ZrSi2O6 in C222 by PBE0@PBE → theoretical smallest direct gap 7.772 eV